{"compound": "YPt2Ga2", "space_group": "I4/mmm, tetragonal", "system": "lattice parameters set to YPt2Si2 values", "method": "AM05", "mean density of states in a window of roughly ±0.2 eV centred on E_F [states/eV per atom]": 0.623}